Simulation summary

Q: What does PBEsol (partly with r2SCAN force constants) + T-matrix give for F on C's site in 4H-SiC in P63mc (4H polytype, hexagonal (h) C site, charge -1, F relaxed off the site) (remark: not checked against measurements; the defect's scattering is probably a little low; a charged defect's resonance can depend on the cell's size; from a small supercell, whose images affect the defect strongly)?
A: The lowest resonant phonon-scattering frequency (sharp or broad, from the scattering phase shifts) is 4.4 THz.